[DFT-r2SCAN] Cu solute at the Σ3 (112)[1-10] STGB in fcc Al, substituting for Al 1.1 Å from the boundary plane, one solute atom per 0.78 nm² (remark: this method missed its lab check): segregation energy relative to a substitutional site in bulk Al (negative = favorable segregation) = -0.04 eV